SevenNet-l3i5 (machine-learned potential) predicts that GaInTeSe in P2/m (remark: doubtful: the cell and its end members may not have kept one structure) has an E_mix (ref. InGaTe2 and InGaSe2, both P2/m) of 17.76 meV/atom. TPSS gives Ga3In3TeSe5 in Pm (remark: doubtful: it includes the strain energy of another functional's geometry) an E_mix (ref. InGaTe2 and InGaSe2, both P2/m) of 11.14 meV/atom.